Formula, Symmetry, Functional, Result
Sn2GeTe3, Pm, r2SCAN+rVV10, computed least direct gap 0.18 eV; computed band gap with spin-orbit coupling 0.12 eV
C24H18N10O10, P-1, hybrid DFT (HSE06), computed least direct gap 3.20 eV; computed band gap with spin-orbit coupling 3.18 eV
GaFr3F6, Fm-3m, hybrid DFT (HSE06), computed least direct gap 7.64 eV; computed band gap with spin-orbit coupling 6.91 eV; computed least direct gap with spin-orbit coupling 7.46 eV
SnZnSbAs, Cc, GW (G0W0 from HSE06), computed least direct gap 0.59 eV; quasiparticle weight at valence top 0.76; quasiparticle weight at conduction bottom 0.77; computed band gap with spin-orbit coupling 0.50 eV; computed least direct gap with spin-orbit coupling 0.50 eV